Simulation summary

| formula | space group | case | theory | electronic density of states near the Fermi level (within about 0.2 eV) [states/eV per atom] |
|---|---|---|---|---|
| CSc₂ | P-3m1 | (11-20) slab, 11.5 Å thin film | HSE06 hybrid DFT | 0.494 |
| SeTa₂ | P4/nmm | 2D sheet, thickness of 2 layers | r2SCAN+D3(BJ)+SOC | 0.601 |